DFT results

Compound; Space group; Case; Functional; Result
SnHfS4; P-3m1; on the lattice of SnPtS4; PBE+D3(BJ); "mean distance to the nearest neighbour 2.538 Å; mean distance from the Hf site to its 6 nearest neighbours 2.526 Å"
K2NiVF8; P2/c; -; DFT (r2SCAN); largest spin moment on one atom 1.740 μB
monoclinic NbTi₃O₈; C2/m, #12; -; DFT-PBE; "lattice constant a 9.413 Å; lattice constant b 5.982 Å; lattice constant c 4.707 Å; density 4.567 g/cm³; mean distance to the nearest neighbour 1.983 Å; β of the conventional cell 90.49 °"
cubic YAl₃; Fm3̄m, #225; -; WC; "density of states within about 0.2 eV of the Fermi level 0.595 states/eV per atom; mean Fermi velocity 7.366 10⁵ m/s"
Mg5S3Se2; R3m; -; DFT-PBEsol; hole mass (harmonic mean over directions) 0.733 m_e
rhombohedral ordered In₁.₅Al₀.₅O₃; R3, #146; -; DFT-PBE; "lowest optical phonon at the zone centre (negative if imaginary) 127.5 cm⁻¹; mean electronic relative permittivity 4.663; long-wavelength refractive index (mean over directions) 2.159"
orthorhombic ordered Al₀.₅Ga₀.₅As; Pmc2₁, #26; -; PBEsol+D3; energy relative to the Cm order 0.624 meV/atom
orthorhombic AlBN₂; Pmm2, #25; -; rev-vdW-DF2; mean electron mass 0.47 m_e